{"formula": "Mg₂Pb", "sg": "P-3m1, #164", "xc": "DFT (PBEsol)", "density of states within about 0.4 eV of the Fermi level [states/eV per atom]": 0.388}